We ran DFT-PBEsol on UIrSb [F$\bar{4}$3m, #216] (remark: without LO-TO splitting) and found that its highest phonon wavenumber at q = 0 (without LO–TO splitting) is 151 cm⁻¹.
We ran DFT-HSE06 on SrPdIn [P-62m] (remark: without LO-TO splitting) and found that its highest phonon wavenumber at q = 0 (without LO–TO splitting) is 142 cm⁻¹.
When PNS$_{2}$Cl$_{6}$ [Immm, #71] is calculated with PET-OMAD-S+D3(BJ) (machine-learned potential) (remark: without LO-TO splitting), the highest phonon wavenumber at q = 0 (without LO–TO splitting) is 1505 cm⁻¹.
When Ni$_{4}$SnSb [P4mm, #99] is calculated with SevenNet-l3i5 (machine-learned potential) (remark: without LO-TO splitting), the highest phonon wavenumber at q = 0 (without LO–TO splitting) is 231 cm⁻¹.
We ran MACE-MPA-0 (machine-learned potential) on Ta$_{2}$W$_{3}$C$_{2}$N$_{3}$ [P3m1, #156] (remark: without LO-TO splitting) and found that its highest phonon wavenumber at q = 0 (without LO–TO splitting) is 476 cm⁻¹.
When Ba$_{3}$CaRu$_{2}$Se$_{9}$ [P$\bar{3}$m1, #164] is calculated with MACE-MPA-0 (machine-learned potential) (remark: without LO-TO splitting), the highest phonon wavenumber at q = 0 (without LO–TO splitting) is 242 cm⁻¹.
When RbReO4 [I41/a] (+2% biaxial strain in the (100) plane) is calculated with DFT-r2SCAN (remark: without LO-TO splitting), the highest phonon wavenumber at q = 0 (without LO–TO splitting) is 998 cm⁻¹.
When Pd3Pb4 [R-3m] is calculated with PET-MAD-S 1.6 (machine-learned potential) (remark: without LO-TO splitting), the highest phonon wavenumber at q = 0 (without LO–TO splitting) is 168 cm⁻¹.